Simulation summary

r2SCAN+U gives double perovskite Ba2FeMoO6 (Fm-3m) a density of 6.44 g/cm³ and an energy above competing phases of -5 meV/atom.

r2SCAN+rVV10 predicts that Lu2SnTe4 (P2/c) has a formation energy of -1.17 eV/atom.

HSE gives PbB26O40 (C2, #5) a calculated least direct gap of 5.43 eV, a calculated band gap with spin-orbit coupling of 4.29 eV, a density of 2.78 g/cm³ and an energy above competing phases of 15 meV/atom.

r2SCAN+U predicts that Sr2NiPoO6 (I4/m, #87) has a largest atomic moment of 1.65 μB, a magnetisation of 0.00 T and a lead of parallel spins over the best other order of -49 meV per magnetic atom.

r2SCAN+U gives MnTaNbO6 (P42nm) a formation energy of -2.91 eV/atom.

the learned potential PET-OMat (on structures that it relaxed and DFT didn't) predicts that Na4Mn3O8 (F222) (ion: Na, by: vacancy) has a migration barrier for Na by vacancies, by a learned potential of 1.15 eV.

r2SCAN+U gives VSbO5 (Cc) (element: H) a capacity on filling it with H of 106 mAh/g and a largest strain on filling it with H of 2.3 %.

GGA-PBE predicts that joséite-B (Bi4Te2S) has a density of 7.88 g/cm³, an energy above competing phases of 7 meV/atom, a cohesive energy of 2.77 eV/atom and a states at Fermi level of 0.03 per eV per atom. Experimentally, it has a density of 8.44 g/cm³ (joséite-B).

r2SCAN+rVV10 gives Pd3Se5Cl (P-1, #2) a volume of 22.0 Å³/atom.

r²SCAN gives Cs2HfO3 (Cmcm, #63) a density of 6.33 g/cm³, an energy above competing phases of -71 meV/atom and a cohesive energy of 5.40 eV/atom.

r2SCAN+rVV10 predicts that Ag2MgSiSe4 (I-42m, #121) has a formation energy of -0.57 eV/atom.

r2SCAN+rVV10 predicts that TlPaSe3 (Pnma) has a magnetic moment of 0.00 μB/atom.